| Compound | System | Theory | Mean length of its Si-Si bonds to the surface (before the kick) [Å] | Si-F bond length within the group (before the kick) [Å] | Total Bader charge of the group (before the kick) [e] |
|---|---|---|---|---|---|
| H-capped Si(110) (one H per first-layer Si) functionalized with 7.2 F per nm² by displacement of H | recoil ejection of SiF from the surface, SiF recoiling as a unit along the outward normal, bound to the surface by 3 Si–Si bonds, its Si initially 1.33 Å below the uppermost atom, 1.25 nm² supercell at 0 K | r2SCAN meta-GGA | 2.35 | 1.61 | -0.03 |